Simulation summary

At the HSE12 level, monoclinic TlHfS$_2$F (space group P2$_1$/m) (remark: doubtful) shows an electron effective mass m* of 0.77 m_e.